Simulation summary

According to rev-vdW-DF2//r2SCAN+rVV10, MoF6 adsorbed on β-Si3N4(0001) with 6.0 NH2 and 6.0 NH per nm² (coverage 0.67 per nm², intact) (remark: not checked against measurements; the gap nearly closes, so it's sensitive to the cell and method; at best metastable, as a reacted form is lower in r2SCAN+rVV10) has an adsorption energy, defined as E(adsorbate/surface) − E(surface) − E(free adsorbate) of -0.80 eV. According to r2SCAN+rVV10 with PBEsol's Born charges and ε∞, a rutile-based superlattice of TiO2 and SiO2 layered parallel to the (110) plane (2 and 2 cation planes in turn, stress-free, space group Pmma, the ideal rutile cell's axes a ≤ b, single domain at 0 K and fixed strain) (remark: this method missed its lab check; functionals disagree on whether it's polar; undoped rutile TiO2 comes out much too soft) has a relative permittivity perpendicular to the layers, evaluated between ±1 MV/cm of 23.4, a P(1 MV/cm) − P(0) normal to the layers of 1.98 μC cm⁻² and an energy storage density (ESD) for a cross-plane field of 1 MV/cm of 0.98 J/cm³.